Calculated properties

cubic platinum dialuminide (space group Fm3̄m, No. 225), Cl in an interstitial position, most stable site, Cl replaces Pt and kicks it off its lattice site, Cl bonded to 8 Al, displaced Pt off-lattice, Cl referenced to Cl₂ gas
functional: r²SCAN+rVV10 on rescaled r²SCAN geometries
remark: not checked against measurements; the lowest interstitial has a host atom off its site, which may take a high barrier to reach; in the undisturbed crystal it would dissolve less, bind to vacancies much more strongly and perhaps move faster
solution energy E_sol excluding zero-point energy: 0.23 eV
impurity solution energy after r2SCAN zero-point correction: 0.24 eV